Calculated properties

Crystal	Symmetry	System	Method	Result
ordered RuAl1.5Ga0.5	C2, monoclinic	-	HSE06 hybrid DFT	theoretical smallest direct gap 1.715 eV
ordered In0.25Ga0.75P	P3m1, trigonal	-	r2SCAN+rVV10	theoretical smallest direct gap 1.253 eV
ordered In0.125Ga0.375Al0.5As	C2, monoclinic	under an applied pressure of 4.5 GPa	r2SCANh	theoretical smallest direct gap 1.885 eV
C3H3N7S3	P-1, triclinic	under an applied pressure of 4.5 GPa	HISS	theoretical smallest direct gap 1.467 eV
ordered PbS0.75Te0.25	Cmmm, orthorhombic	-	HSE06 hybrid DFT	theoretical smallest direct gap 0.668 eV
Ag2SiSeTe2	Cmc2_1, orthorhombic	(100) in-plane biaxial strain of -1.6%	PBE0	theoretical smallest direct gap 2.208 eV
Se2Cl	C2/m, monoclinic	-	evGW0@r2SCAN	theoretical smallest direct gap 1.937 eV
Pb3SrTa2O9	P-3m1, trigonal	-	GW (G₀W₀@r2SCAN)	theoretical smallest direct gap 3.440 eV
HfWO5	Cm	on the lattice of TiWO5	HSE06 hybrid DFT	theoretical smallest direct gap 1.888 eV
ordered Ga2.5Al0.5BN4	P3m1, trigonal	under an applied pressure of 3 GPa	HSE06 hybrid DFT	theoretical smallest direct gap 4.070 eV; hole mass (harmonic mean over directions) 0.663 m_e
MgSc2SnO6	P-6m2	-	r2SCAN meta-GGA	theoretical smallest direct gap 1.646 eV
CsRbZnFeH6	P3m1, trigonal	-	HSE06 hybrid DFT	theoretical smallest direct gap 3.806 eV; shear modulus (Hill average) 15.93 GPa; Young's modulus (Hill average) 39.95 GPa; elastic constant C11 40.41 GPa; elastic constant C12 16.88 GPa; elastic constant C13 0.61 GPa
NaAg2AlCl6	R3, rhombohedral	(10-10) in-plane biaxial strain of +0.8%	GLLB-SC	theoretical smallest direct gap 5.271 eV
dimagnesium titanate	I4/mmm, tetragonal	-	HSE06 hybrid DFT	theoretical smallest direct gap 3.595 eV
ordered Cd0.5Hg0.25Mg0.25Te	Cm, monoclinic	-	r2SCANh	theoretical smallest direct gap 1.413 eV
ordered Zn2PBr0.5Cl0.5	I-4, tetragonal	-	HSE06 hybrid DFT	theoretical smallest direct gap 2.969 eV